With r2SCAN+rVV10 with HSE06 band edges, we obtain for trigonal Te(10-10)/tetragonal BaSe<sub>3</sub>(001), coincidence cell 2 a band offset VBM(Te) − VBM(BaSe<sub>3</sub>) of 1.46 eV and a band offset CBM(Te) − CBM(BaSe<sub>3</sub>) of 0.0135 eV.
Calculations on a rhombohedral SnSb<sub>2</sub>Te<sub>4</sub>(0001)/cubic InP(111)B junction with r2SCAN+rVV10 yield an interfacial work of separation of 0.436 J m⁻², a shortest interatomic distance across the interface of 3.14 Å and a potential step due to the interface dipole of -0.491 eV.
With r2SCAN+rVV10, we obtain for a trigonal Ta<sub>2</sub>C(10-10)/orthorhombic SrSn(010) junction an interfacial work of separation of 2.28 J m⁻², a shortest interatomic distance across the interface of 2.81 Å and a contact potential difference of 1.84 eV.
With r2SCAN+rVV10 with HSE06 band edges, we obtain for a MAX-phase Zr<sub>2</sub>InN(10-10)/tetragonal CuInS<sub>2</sub>(101) stack (remark: this method failed a lab check: a barrier's change between two metals on one substrate) a Schottky barrier height for electrons of 0.417 eV and a Schottky barrier height for holes of 0.771 eV.
With r2SCAN, we obtain for tetragonal Nd<sub>2</sub>ScSi<sub>2</sub> (111) (P4/mbm, #127) an E<sub>vac</sub> − E<sub>F</sub> of 3.66 eV.
Calculations on a hexagonal Co(0001)/hexagonal WS<sub>2</sub>(0001) junction with r2SCAN+rVV10 (remark: this method failed a lab check: work of separation) yield an interfacial work of separation of 0.949 J m⁻².
With r2SCAN+rVV10, we obtain for rhombohedral BaSnF₆(101̄0) on top of orthorhombic Rb₂PtS₂(001) an interfacial work of separation of 0.340 J m⁻², a shortest interatomic distance across the interface of 2.81 Å and a potential step due to the interface dipole of 1.87 eV.
With r2SCAN+rVV10, we obtain for Fd-3m Si(100) on P-62m SrP(10-10) an interfacial work of separation of 1.81 J m⁻², a shortest interatomic distance across the interface of 2.26 Å and a potential step due to the interface dipole of 1.87 eV.